{"compound": "amorphous HfF4", "system": "reaction Hf(Me2amd)2* + 2 F* → Hf vacancy + HfF2(Me2amd)2(g) (Me2amd = N,N'-dimethylacetamidinate) at a top Hf atom (originally bonded to 6 F), 1.39 nm² cell", "method": "r²SCAN+rVV10", "remark": "not checked against measurements; a state may be metastable; one site of one small amorphous model", "etch product desorption energy [eV]": 3.55}
{"compound": "SnF4 (001)", "system": "reaction SnH2* + 2 F* → Sn vacancy + SnH2F2(g) at a top Sn atom (originally bonded to 6 F), 1.65 nm² surface cell", "method": "RPBE//r²SCAN+rVV10", "remark": "not checked against measurements; a state may be metastable", "etch product desorption energy [eV]": 1.66}
{"compound": "BaF2 (111)", "system": "reaction BaH2* → Ba vacancy + BaH2(g) at a top Ba atom (originally bonded to 7 F), 1.48 nm² surface cell", "method": "HSE06-D3(BJ)//r²SCAN+rVV10", "remark": "not checked against measurements", "etch product desorption energy [eV]": 5.81}
{"compound": "MgCl2 (10-14)", "system": "reaction Mg(acnac)2* → Mg vacancy + Mg(acnac)2(g) (acnac = 4-iminopent-2-en-2-olate) at a top Mg atom (originally bonded to 5 Cl), 1.56 nm² surface cell", "method": "rev-vdW-DF2//r²SCAN+rVV10", "remark": "not checked against measurements", "etch product desorption energy [eV]": 2.28}
{"compound": "ZrF4 (β polymorph), (100) surface", "system": "reaction Zr(en)* + 4 F* → Zr vacancy + ZrF4(en)(g) (en = ethylenediamine) at a top Zr atom (originally bonded to 6 F), 1.54 nm² surface cell", "method": "HSE06-D3(BJ)//r²SCAN+rVV10", "remark": "not checked against measurements", "etch product desorption energy [eV]": 3.97}
{"compound": "ZnF2(101)", "system": "reaction Zn(acac)* + F* → Zn vacancy + ZnF(acac)(g) at a top Zn atom (originally bonded to 5 F), 1.32 nm² cell", "method": "RPBE//r²SCAN+rVV10", "remark": "not checked against measurements", "etch product desorption energy [eV]": 1.50}
{"compound": "LaCl3 (10-10)", "system": "reaction La(acnac)3* → La vacancy + La(acnac)3(g) (acnac = 4-iminopent-2-en-2-olate) at a top La atom (originally bonded to 8 Cl), 1.96 nm² surface cell", "method": "RPBE//r²SCAN+rVV10", "remark": "not checked against measurements; a state may be metastable", "etch product desorption energy [eV]": 0.41}
{"compound": "GaF3(01-12) at its fivefold site", "system": "reaction Ga(CF3COO)2* + F* → Ga vacancy + GaF(CF3COO)2(g) at a top Ga atom (originally bonded to 5 F), 2.01 nm² surface cell", "method": "RPBE//r²SCAN+rVV10", "remark": "not checked against measurements; a state may be metastable", "etch product desorption energy [eV]": 1.50}
{"compound": "ScF3(100) at its fivefold site", "system": "reaction Sc(THF)* + 3 F* → Sc vacancy + ScF3(THF)(g) at a top Sc atom (originally bonded to 5 F), 1.62 nm² surface cell", "method": "RPBE//r²SCAN+rVV10", "remark": "not checked against measurements; includes a rearrangement of the surface; the vacancy's form may be peculiar to r2SCAN+rVV10", "etch product desorption energy [eV]": 4.35}
{"compound": "NiF2(110)", "system": "reaction NiI* + F* → Ni vacancy + NiFI(g) at a top Ni atom (originally bonded to 5 F), 1.20 nm² cell", "method": "rev-vdW-DF2//r²SCAN+rVV10", "remark": "not checked against measurements", "etch product desorption energy [eV]": 3.90}